Crystal  Case  Theory  Remark  Result
thermal ALD of MoSi2 on Mo/Si-terminated tetragonal MoSi2(110) from Mo(N(CH3)2)4, then SiHCl3, then H2  doses: 10 Pa for 2 s then 100 Pa for 10 s then 100 Pa for 10 s, with 5 s purges  a mean-field microkinetic model on r2SCAN+rVV10//rev-vdW-DF2 (worse than guessing on published processes)  this model missed its lab check; growth from the precursor alone may be false; the model has no sink for the precursor's carbon, so any that stays limits growth; some by-products' volatility is assumed; no growth of MoSi2, with solid Si3N4 favoured; that may be false, as this functional puts deposition too far uphill  net Mo growth per cycle (100 °C) 0.00 atoms/nm²; net Si growth per cycle (100 °C) 0.00 atoms/nm²; net Mo growth per cycle (200 °C) 0.020 atoms/nm²; net Si growth per cycle (200 °C) 0.041 atoms/nm²
thermal ALD of Mo on Mo(110) using MoF<sub>5</sub> and Al(CH<sub>3</sub>)<sub>3</sub>  doses: 10 Pa for 2 s then 100 Pa for 10 s, with 5 s purges  a mean-field microkinetic model on rev-vdW-DF2 (worse than guessing on published processes)  this model missed its lab check; saturation is unsure, as dense layers rebuild the surface; no growth of Mo, with solid C favoured; that may be false, as this functional puts deposition too far uphill; the outcome rests on a by-product's vapour pressure, which is very unsure  net Mo growth per cycle (100 °C) 0.00 atoms/nm²
thermal ALD of Mo5Si3 on Si-terminated Mo5Si3(110) from MoH2Cp2, then SiH2Cl2  doses: 10 Pa for 2 s then 100 Pa for 10 s, with 5 s purges  a mean-field microkinetic model on optB88-vdW//rev-vdW-DF2 (worse than guessing on published processes)  this model missed its lab check; the model has no sink for the precursor's carbon, so any that stays limits growth; some by-products' volatility is assumed; no growth of Mo5Si3, with solid SiC favoured; that may be false, as this functional puts deposition too far uphill  net Mo growth per cycle (200 °C) 0.00 atoms/nm²; net Si growth per cycle (200 °C) 0.00 atoms/nm²; net Mo growth per cycle (300 °C) 0.00 atoms/nm²; net Si growth per cycle (300 °C) 0.00 atoms/nm²; net Mo growth per cycle (400 °C) 0.00 atoms/nm²; net Si growth per cycle (400 °C) 0.00 atoms/nm²
thermal ALD of Mo<sub>2</sub>N by sequential Mo(C<sub>6</sub>H<sub>6</sub>)<sub>2</sub>, then NH<sub>3</sub>, then H<sub>2</sub> exposures on Mo/N-terminated β-phase Mo<sub>2</sub>N(001)  doses: 10 Pa for 2 s then 100 Pa for 10 s then 100 Pa for 10 s, with 5 s purges  a mean-field microkinetic model on optB88-vdW//rev-vdW-DF2 (worse than guessing on published processes)  this model missed its lab check; the model lacks some of a nitride's states, so a lack of growth may be false; the model has no sink for the precursor's carbon, so any that stays limits growth; saturation is unsure, as dense layers rebuild the surface; no growth of Mo2N; that may be false, as this functional puts deposition too far uphill; the lack of growth may be false, as a ligand can't leave in the model  net Mo growth per cycle (100 °C) 0.00 atoms/nm²; net N growth per cycle (100 °C) 0.00 atoms/nm²